First-principles data

Within r2SCAN, orthorhombic HfZrTaWSi2 [Pmn2_1, orthorhombic] is found to have a mean distance from Zr to its 4 nearest neighbours of 2.751 Å.